Calculated properties

| Formula | Space group | Case | Functional | Remark | Result | measured |
|---|---|---|---|---|---|---|
| CsH₂PO₄ (caesium dihydrogen phosphate) | P2₁/m | -4.5% uniaxial strain along [001] | DFT-PBEsol | doubtful: two programs disagree under PBEsol | frequency of the lowest Γ-point optical mode (negative values denote imaginary frequencies) -397.2 cm⁻¹ | - |
| Sn₂TeSe | - | two-dimensional structure | DFT-PBE | - | ionization potential (IP) 4.18 eV | - |
| ZrSnSr₂O₆ | I4/m | on the lattice of Sr2SnTiO6 | DFT-PBEsol | - | low-frequency dielectric constant 19.3 | - |
| VSc₆Te₂ | P6̄2m | - | MACE-MPA-0 (machine-learned potential) | - | frequency of the lowest Γ-point optical mode (negative values denote imaginary frequencies) 77.20 cm⁻¹ | - |
| YSc2InN4 | I4/mmm | - | DFT-PBEsol | - | G_Hill 122.2 GPa; Hill-averaged Young's modulus 301.7 GPa; elastic tensor component C11 342.1 GPa; elastic tensor component C12 100.2 GPa; elastic tensor component C13 120.2 GPa | - |
| CoNiSi4 | R-3m | -2.4% biaxial strain in the (11-20) plane, other dimensions held | DFT-PBE | - | DOS within ~0.4 eV of E_F 0.195 states/eV per atom; strain energy per atom 19.92 meV per atom; half-trace of the in-plane stress tensor (compression negative) -10.80 GPa | - |
| clinopyroxene MnNaGe₂O₆ | - | - | PBE+U | - | formation energy from the elements -2.11 eV per atom | - |
| Mn2P2S3Se3 | Cm | - | rev-vdW-DF2 | - | shortest P nearest-neighbour distance 2.048 Å; maximum first-shell P–neighbour separation r_max 2.224 Å | - |
| V₃GeTe₅Se | Fmm2 | - | DFT-PBE | - | formation energy from the elements -0.25 eV per atom | - |
| Co₂PtSnO₄ | C2/m | -0.8% biaxial strain in the (001) plane | DFT-PBEsol | - | DOS within ~0.2 eV of E_F 0.272 states/eV per atom; half-trace of the in-plane stress tensor (compression negative) -2.969 GPa | - |
| MoTaAs₂Cl₂ | Cm | +2.4% uniaxial strain along [001] | PBE+D3(BJ) | - | DOS within ~0.2 eV of E_F 0.493 states/eV per atom; strain energy per atom 7.559 meV per atom; uniaxial stress (+ tensile, − compressive) 2.712 GPa | - |
| BiSbSTe₂ | R3m | -1.2% biaxial strain in the (0001) plane | PBE+D3(BJ) | - | hole conductivity effective mass (directional harmonic mean) 0.182 mₑ; strain energy per atom 2.059 meV per atom; half-trace of the in-plane stress tensor (compression negative) -0.948 GPa | - |
| beta′-ZnAg | - | +2.25% uniaxial strain along [110] | DFT-PBEsol | doubtful: the k-mesh, or the interpolation on it, may be too coarse | density ρ 9.484 g/cm³; mean nearest-neighbour distance 2.696 Å; shortest Ag nearest-neighbour distance 2.696 Å; maximum first-shell Ag–neighbour separation r_max 2.709 Å; mean lateral strain ε_lat -0.891 % | - |
| HgTe (mercury(II) telluride) | P3₂21 | - | PET-OMat-S (machine-learned potential) | - | formation energy from the elements -0.11 eV per atom | HgTe (F-43m): formation enthalpy = -7.6 kcal/mol, or -0.165 eV/atom (298 K) |
| PdAuSn8 | C222 | -1% biaxial strain in the (001) plane | DFT-PBEsol | - | maximum first-shell Pd–neighbour separation r_max 2.785 Å; strain perpendicular to the (001) plane 0.739 % | - |
| spinel zinc thiochromite | Fd3̄m | - | PBE0 | - | computed VBM–CBM gap 2.38 eV | - |